Simulation summary

compound & space group & case & method & remark & result & expt. \\
\hline
MgCd$_5$Te$_6$ & No. 156 & - & PBE+D3(BJ) & - & average volume per atom 34.4 A^3/atom & - \\
Mg$_3$ZnSe$_4$ & No. 123 & - & LDA & - & formation energy -1.06 eV per atom & - \\
iron(II) chloride (FeCl$_2$) & No. 12 & uniaxial [010] strain of +1.5% & WC & not the ground state & maximum local spin moment 3.469 μ_B & unstrained FeCl2 (CdCl2 type, R-3m): ordered moment = 4.5 μB (for Fe, extrapolated to 0 K) \\
In$_2$AlAs$_3$ & No. 156 & - & PBEsol & - & crystallographic density D$_x$ 5.057 g/cc; average nearest-neighbor distance ⟨d$_{NN}$⟩ 2.551 Å; cell length a 4.195 Å; unit cell dimension c 20.74 Å; mean distance d$_{avg}$ of the 4 nearest atoms from the As site 2.578 Å & - \\
CdZnS$_2$ & No. 156 & under biaxial strain of +3% in the (0001) plane & PBE & doubtful & static dielectric constant κ 10.9 & - \\
Ga$_2$PAs & No. 115 & - & r²SCAN & - & bulk modulus B 80 GPa & - \\
Pb$_3$S$_2$Se & No. 164 & - & PBEsol & - & cell length a 4.219 Å; unit cell dimension c 20.69 Å; crystallographic density D$_x$ 7.964 g/cc; average nearest-neighbor distance ⟨d$_{NN}$⟩ 2.977 Å; minimum first-shell distance around S 2.956 Å; distance from sulfur to the furthest atom in its first coordination sphere 2.961 Å & - \\
Sn$_3$C$_9$Si$_4$ & No. 156 & - & PET-OMat-S (machine-learned potential) & without LO-TO splitting & top zone-centre optical mode 1202 cm-1 & - \\
Zr2Ti2CrN5 & Immm & +1.5% uniaxial strain along [100] & PBEsol & - & average volume per atom 10.4 A^3/atom & - \\
ScCdInO$_4$ & No. 160 & - & PET-MAD-S 1.6 (machine-learned potential) & - & average volume per atom 13.7 A^3/atom & - \\
Sn$_2$Pb$_3$Si$_3$ & No. 156 & - & MACE-MPA-0 (machine-learned potential) & - & Voigt–Reuss–Hill shear modulus 8.65 GPa; Young's modulus (Voigt–Reuss–Hill average) 24.25 GPa; stiffness matrix element C11 48.47 GPa; stiffness matrix element C12 31.86 GPa; stiffness matrix element C13 39.19 GPa; stiffness matrix element C33 61.80 GPa & - \\
Al$_3$B$_5$Sb$_8$ & No. 6 & - & PBE+D3(BJ) & - & mean radius of the first coordination shell around the antimony site 2.294 Å & - \\